{"compound": "ordered NbS₁.₂₅Se₀.₇₅", "space_group": "P3m1", "method": "PBE+D3(BJ)", "ΔEf [eV atom⁻¹]": -1.04}
{"compound": "ordered Mg₀.₁₂₅Hg₀.₈₇₅O", "space_group": "P3m1", "method": "DFT (PBE)", "ΔEf [eV atom⁻¹]": -0.46}
{"compound": "wurtzite gallium antimonide", "experimental value": "GaSb (F-43m): bulk modulus = 56 GPa (polycrystal, 298 K)", "method": "revPBE", "K0 [GPa]": 42}
{"compound": "TaBaO₃", "space_group": "Pm3̄m", "method": "PET-MAD-S 1.6 (machine-learned potential)", "longitudinal sound speed in the polycrystalline material [km/s]": 5.895, "vt (polycrystal) [km/s]": 3.346, "θD^el [K]": 463.5}
{"compound": "ordered Mg₀.₂₅Zn₀.₇₅O", "space_group": "Amm2", "system": "-1% uniaxial strain along [100]", "method": "DFT (PBEsol)", "cell volume per atom [Å^3/atom]": 12.4}
{"compound": "SnS2", "system": "sheet, +1.5% biaxial strain in its plane", "method": "DFT (r2SCAN)", "softest optical mode frequency at q = 0 (negative if unstable) [cm^-1]": 197.3}
{"compound": "Mo₂W₂S₇Se", "space_group": "Cm", "system": "+1% uniaxial strain along [001]", "method": "PBE+D3(BJ)", "energy difference ΔE with respect to the unstrained lattice [meV/atom]": 1.090, "uniaxial stress (tension positive) [GPa]": 2.150}
{"compound": "Sr₃O₂Se", "space_group": "P3̄m1", "method": "mBJ", "me* [mₑ]": 0.52}
{"compound": "Ge5C3", "space_group": "Amm2", "system": "at 15 GPa", "method": "DFT (PBE)", "crystal density [g cm⁻³]": 6.237, "mean NN distance [Å]": 1.897, "minimum first-shell coordination distance d_min of Ge [Å]": 1.905, "distance from Ge to its farthest first-shell neighbor [Å]": 2.196, "relative change in volume ΔV/V0 [%]": -13.20}
{"compound": "manganese selenate (MnSeO₄)", "space_group": "Pnma", "experimental value": "ordered moment = 4.95 μB (β, ZnSO4 type, for Mn, 5 K, neutron diffraction)", "method": "r2SCAN+rVV10", "remark": "not the ground state", "largest local spin magnetic moment μ_spin [μB]": 4.521}
{"compound": "Cr₂WTaP₄", "space_group": "Amm2", "system": "at 6 GPa", "method": "DFT (r2SCAN)", "cell volume per atom [Å^3/atom]": 13.3}
{"compound": "AlB2-type HfB2", "space_group": "P6/mmm", "system": "at 12 GPa", "method": "DFT (PBEsol)", "remark": "without LO-TO splitting", "highest phonon wavenumber at q = 0 (without LO–TO splitting) [cm^-1]": 869}
{"compound": "Zn3SeTe2", "space_group": "I-4m2", "system": "+2.4% uniaxial strain along [001]", "method": "SevenNet-l3i5 (machine-learned potential)", "energy difference ΔE with respect to the unstrained lattice [meV/atom]": 1.517, "uniaxial stress (tension positive) [GPa]": 0.757}
{"compound": "GaInSeTe", "space_group": "Fmmm", "system": "+3.6% uniaxial strain along [100]", "method": "DFT (PBE)", "computed band gap Eg [eV]": 0.00}
{"compound": "Cu2CdSnO4", "space_group": "P-3m1", "method": "HSEsol", "largest local spin magnetic moment μ_spin [μB]": 0.214}
{"compound": "Ga2AlAs3", "space_group": "I-4m2", "method": "DFT (PBE)", "computed minimum direct energy gap [eV]": 0.635}
{"compound": "Fe₂BiScO₆", "space_group": "R3", "system": "+1.5% biaxial strain in the (0001) plane", "method": "PET-OMat-S (machine-learned potential)", "energy difference ΔE with respect to the unstrained lattice [meV/atom]": 5.482, "half-trace of the in-plane stress tensor (compression negative) [GPa]": 4.657}
{"compound": "GeBiSbSe4", "system": "sheet, +1.2% biaxial strain in its plane", "method": "DFT (PBEsol)", "mean NN distance [Å]": 2.790, "thickness excluding van der Waals radii [Å]": 10.25, "minimum first-shell coordination distance d_min of Bi [Å]": 2.856, "distance from Bi to its farthest first-shell neighbor [Å]": 3.041}
{"compound": "C3Si2", "space_group": "R3m", "method": "revPBE", "orientationally averaged effective hole mass (harmonic average) [mₑ]": 0.631}
{"compound": "ordered Ta₀.₅Nb₀.₅O₂", "space_group": "Cmmm", "method": "DFT (r2SCAN)", "DOS near EF (about ±0.2 eV) [states/eV per atom]": 0.457}
{"compound": "HgPd₃C", "space_group": "Pm3̄m", "method": "DFT (r2SCAN)", "cell volume per atom [Å^3/atom]": 14.6}
{"compound": "ordered W₀.₇₅Mo₀.₂₅", "space_group": "Cmmm", "method": "DFT (PBEsol)", "DOS near EF (about ±0.2 eV) [states/eV per atom]": 0.497, "mean Fermi velocity ⟨vF⟩ [10⁵ m/s]": 7.509, "Drude plasma energy ħω_p averaged over directions [eV]": 7.811, "direction-averaged ρλ [10⁻¹⁶ Ω m²]": 7.489}
{"compound": "zincblende Sn₀.₅Si₀.₅", "method": "HSE06@PBE", "computed minimum direct energy gap [eV]": 1.327}
{"compound": "TiGeO₄", "space_group": "F4̄3m", "method": "DFT (PBE)", "cell volume per atom [Å^3/atom]": 23.4}
{"compound": "ordered Ta₃Ge₀.₅Si₀.₅", "space_group": "Pm3̄", "system": "+0.5% biaxial strain in the (110) plane", "method": "SevenNet-0 (machine-learned potential)", "energy difference ΔE with respect to the unstrained lattice [meV/atom]": 0.663, "half-trace of the in-plane stress tensor (compression negative) [GPa]": 1.247}
{"compound": "AlGaMgO₄", "space_group": "Imma", "system": "+1% biaxial strain in the (001) plane", "method": "DFT (PBE)", "orientationally averaged effective hole mass (harmonic average) [mₑ]": 1.652, "energy difference ΔE with respect to the unstrained lattice [meV/atom]": 1.234, "half-trace of the in-plane stress tensor (compression negative) [GPa]": 2.083}
{"compound": "Al₂TiLi₃O₆", "space_group": "C2/m", "method": "LDA+U", "largest local spin magnetic moment μ_spin [μB]": 0.743}
{"compound": "Fe2CoPt", "space_group": "R3m", "method": "DFT (r2SCAN)", "DOS near EF (about ±0.2 eV) [states/eV per atom]": 0.534, "mean Fermi velocity ⟨vF⟩ [10⁵ m/s]": 4.600, "spin polarisation of the electronic states near the Fermi level [%]": -43.25, "largest local spin magnetic moment μ_spin [μB]": 3.044}
{"compound": "AlCoTa₂", "space_group": "Pmmm", "method": "PET-OMat-S (machine-learned potential)", "softest optical mode frequency at q = 0 (negative if unstable) [cm^-1]": 60.00}
{"compound": "AlInCu₂O₄", "space_group": "C2/m", "system": "+1.6% uniaxial strain along [010]", "method": "DFT (PBE)", "me* [mₑ]": 0.54}
{"compound": "Ni₁₉GdLu₄B₆", "space_group": "P6/mmm", "method": "PBE+U", "unit-cell parameter a [Å]": 4.929, "lattice constant c [Å]": 16.98}
{"compound": "FeNi₃", "space_group": "Pmmn", "method": "DFT (PBE)", "unit-cell parameter a [Å]": 4.058, "unit-cell parameter b [Å]": 5.026, "lattice constant c [Å]": 4.350, "crystal density [g cm⁻³]": 8.681, "mean NN distance [Å]": 2.488, "minimum first-shell coordination distance d_min of Ni [Å]": 2.485}